Computed values

Task: estimate the DD-r²SCANH result for calcite-type ScBO<sub>3</sub>.
Answer: calculated band gap 7.8 eV

Q: What does r²SCAN give for ScSnTe in No. 129?
A: The net magnetic moment is 0.0 μB per atom.

Q: What does HSE give for BeCO<sub>3</sub> in No. 167?
A: The calculated band gap is 6.6 eV.

Task: estimate the optB86b-vdW result for CsCu<sub>4</sub>S<sub>3</sub> in No. 123.
Answer: volume 19 Å³ per atom

Q: What does r²SCAN give for Zr<sub>2</sub>InC in No. 166?
A: The volume is 18 Å³ per atom.

Task: estimate the r²SCAN result for LiTaO<sub>2</sub> in No. 194.
Answer: shear modulus 118 GPa and Young's modulus 290 GPa

Task: estimate the r²SCAN result for BaPd<sub>2</sub>P<sub>2</sub> in No. 139.
Answer: bulk modulus 102 GPa

Task: estimate the r²SCAN+rVV10 result for KRhSe<sub>2</sub> in No. 166.
Answer: volume 22 Å³ per atom

Q: What does r²SCAN give for Co3Ge7 in Im-3m?
A: The formation energy is 0.0 eV per atom.

Q: What does r²SCAN give for Sr<sub>2</sub>AgInP<sub>2</sub>H<sub>2</sub> in No. 115?
A: The net magnetic moment is 0.0 μB per atom.

Q: What does Boltzmann equation in the hybrid HSE06 give for OsSiS in No. 31 (temperature: 300)?
A: The mean lattice thermal conductivity in HSE06 at 300 K is 38.1 W/(m K), the lattice thermal conductivity in its worst direction at 300 K by the Boltzmann equation in HSE06 is 34.28 W/(m K), the ratio of the best direction's lattice thermal conductivity to the worst's at 300 K by the Boltzmann equation in HSE06 is 1.30, the mean width of the phonons, as a share of their frequency, at 300 K by the Boltzmann equation in HSE06 is 0.43 % and the share of the lattice thermal conductivity that is tunnelling between modes at 300 K by the Boltzmann equation in HSE06 is 0.19 %.

Task: estimate the r²SCAN+rVV10 result for Ti<sub>5</sub>NbTe<sub>2</sub> in No. 115.
Answer: density 7.01 g/cm³, energy above competing phases 55 meV/atom, cohesive energy 4.91 eV/atom and states at Fermi level 1.18 per eV per atom